DFT results

glassy Ge$_{39}$Te$_{7}$Se$_{54}$ (at.%) by r2SCAN+rVV10 (remark: a learned potential made the glass) => vibrational specific heat (harmonic, T = 500 K) 0.306 kJ/(kg K), vibrational specific heat (harmonic, T = 600 K) 0.308 kJ/(kg K)
amorphous Al65Hf19La16 oxide by r2SCAN+rVV10 (remark: a learned potential made the glass) => ε$_{∞}$ 3.37, relative permittivity ε$_{r}$ (static) 13.0
glassy O$_{62.5}$Al$_{25}$Si$_{12.5}$, Cu at the Al position, site-to-site average by HSE06 hybrid DFT (remark: this method failed its lab check; a learned potential made the glass; HSE06 spreads holes too much in silica) => acceptor ionization energy (0/1-) 1.38 eV, trap depth E$_{c}$ − E$_{t}$ (0/1-) 4.36 eV, trap level E$_{t}$ − E$_{v}$ (1-/2-) 4.28 eV, trap depth E$_{c}$ − E$_{t}$ (1-/2-) 1.45 eV
glassy Al$_{2}$O$_{3}$–SiO$_{2}$ (77 mol% Al$_{2}$O$_{3}$, 23 mol% SiO$_{2}$) by r2SCAN with HSE06's shift (remark: a learned potential made the glass) => computed E$_{Tauc}$ 5.766 eV, refractive index at 633 nm 1.651
amorphous InGaZnO4, Sn on Zn's site, mean over sites, Fermi level at the valence band's top, against grey Sn and hcp Zn by r2SCAN meta-GGA (remark: the same calculation in HSE06 failed its lab check; a learned potential made the glass; only 1 of 6 sites gave a value) => defect formation energy E$_{f}$ in the +1 charge state 0.33 eV
a-Zr$_{80}$Cu$_{20}$ by r2SCAN meta-GGA (remark: a learned potential made the glass; this method failed its lab check) => total thermal conductivity k (100 K) 2.05 W/(m K), total thermal conductivity k (150 K) 2.89 W/(m K), total thermal conductivity k (200 K) 3.71 W/(m K), total thermal conductivity k (250 K) 4.51 W/(m K), total thermal conductivity k (400 K) 6.94 W/(m K), total thermal conductivity k (500 K) 8.56 W/(m K)
glassy Si$_{0.48}$Sr$_{0.4}$Ta$_{0.12}$O$_{1.33}$N$_{0.22}$ by HSE06 hybrid DFT (remark: a learned potential made the glass) => computed bandgap energy with band tails included 4.388 eV
amorphous In92Sn8 oxide by r2SCAN+rVV10 (remark: a learned potential made the glass) => ε$_{∞}$ 4.56, relative permittivity ε$_{r}$ (static) 15.5